Simulation summary

LaZrZn₆ (space group #187)
functional: MACE-MPA-0 (machine-learned potential)
lowest optical phonon at the zone centre (negative if imaginary): 34.63 cm⁻¹

SiF₃ (space group #225)
functional: PBEsol
lowest optical phonon at the zone centre (negative if imaginary): -49.75 cm⁻¹
mean electronic relative permittivity: 2.421
long-wavelength refractive index (mean over directions): 1.556
birefringence (extraordinary less ordinary index): 0.000

RbLiBr₂ (space group #71), at 4.5 GPa
functional: r2SCAN+D3(BJ)-ATM
lowest optical phonon at the zone centre (negative if imaginary): 54.27 cm⁻¹
mean electronic relative permittivity: 2.881
long-wavelength refractive index (mean over directions): 1.697

TiAu₂ (space group #139), -2.4% biaxial strain parallel to (100)
functional: PBEsol
lowest optical phonon at the zone centre (negative if imaginary): 117.7 cm⁻¹

post-aragonite SrCO3 (space group Pmmn)
functional: PBEsol
lowest optical phonon at the zone centre (negative if imaginary): -28.49 cm⁻¹
mean electronic relative permittivity: 3.194
long-wavelength refractive index (mean over directions): 1.787
observed: SrCO3 (Pnma): refractive index 1.61 (at 589 nm)

SrIrO₃ (space group #74)
functional: r2SCAN
lowest optical phonon at the zone centre (negative if imaginary): 86.27 cm⁻¹

Li₂InBS₄ (space group #82)
functional: PBEsol
lowest optical phonon at the zone centre (negative if imaginary): 106.2 cm⁻¹
mean electronic relative permittivity: 5.393
long-wavelength refractive index (mean over directions): 2.322
birefringence (extraordinary less ordinary index): 0.081

SrHg₂Si₂ (space group #139)
functional: rev-vdW-DF2
lowest optical phonon at the zone centre (negative if imaginary): -40.14 cm⁻¹

titanium(IV) sulfide (space group #136)
functional: r2SCAN
lowest optical phonon at the zone centre (negative if imaginary): 51.77 cm⁻¹

Sr2GeO4 (space group Ama2), -1% biaxial strain in the (010) plane
functional: r2SCAN
lowest optical phonon at the zone centre (negative if imaginary): 82.86 cm⁻¹
mean electronic relative permittivity: 3.174
long-wavelength refractive index (mean over directions): 1.782

Sr₂SeI₂ (space group #164)
functional: vdW-DF2
lowest optical phonon at the zone centre (negative if imaginary): 42.09 cm⁻¹

dicobalt nitride (space group #58), sheared by +3.6% between the [001] and [100] axes
functional: PBEsol
lowest optical phonon at the zone centre (negative if imaginary): 111.5 cm⁻¹

SnGe (space group #12)
functional: r2SCAN
lowest optical phonon at the zone centre (negative if imaginary): 44.93 cm⁻¹

CdZn5S4Se2 (space group P3m1), +4.5% shear strain between [0001] and [11-20]
functional: PBEsol
lowest optical phonon at the zone centre (negative if imaginary): 30.69 cm⁻¹
mean electronic relative permittivity: 6.598
long-wavelength refractive index (mean over directions): 2.569

Rb₂Sn₂PSb (space group #156)
functional: HSE06
lowest optical phonon at the zone centre (negative if imaginary): 34.39 cm⁻¹

Ga2AlBP4 (space group Amm2)
functional: HSE06
lowest optical phonon at the zone centre (negative if imaginary): 90.08 cm⁻¹

LiIn₂NbO₆ (space group #146)
functional: r2SCAN
lowest optical phonon at the zone centre (negative if imaginary): 118.3 cm⁻¹
mean electronic relative permittivity: 4.293
long-wavelength refractive index (mean over directions): 2.072
birefringence (extraordinary less ordinary index): -0.093

Ru₂NiAl₃ (space group #164), +3% biaxial strain parallel to (0001)
functional: HSE06
lowest optical phonon at the zone centre (negative if imaginary): 180.4 cm⁻¹

barium zinc oxide (space group #166)
functional: PBEsol
lowest optical phonon at the zone centre (negative if imaginary): 102.4 cm⁻¹
mean lattice thermal conductivity at 300 K: 7.935 W/(m K)
lattice thermal conductivity across the c axis at 300 K: 6.802 W/(m K)
lattice thermal conductivity along the c axis at 300 K: 10.20 W/(m K)
mean lattice thermal conductivity at 300 K with a single isotope of each element: 7.997 W/(m K)

TiTaSi (space group #129)
functional: PBEsol
lowest optical phonon at the zone centre (negative if imaginary): 134.9 cm⁻¹

aluminium antimonate (space group #13), in the unit cell of AlVO₄
functional: PBEsol
lowest optical phonon at the zone centre (negative if imaginary): 180.5 cm⁻¹
mean electronic relative permittivity: 3.923
long-wavelength refractive index (mean over directions): 1.981

TiAs₂O₆Cl₂ (space group #147)
functional: r2SCAN+D3(BJ)
lowest optical phonon at the zone centre (negative if imaginary): 70.10 cm⁻¹
mean electronic relative permittivity: 3.016
long-wavelength refractive index (mean over directions): 1.737
birefringence (extraordinary less ordinary index): -0.050

AuCuGa₂Se₄ (space group #82), in the unit cell of AuCuIn₂Se₄
functional: PBEsol
lowest optical phonon at the zone centre (negative if imaginary): 27.14 cm⁻¹

Hg6ZnS2Se5 (space group R3m)
functional: r2SCAN
lowest optical phonon at the zone centre (negative if imaginary): 13.54 cm⁻¹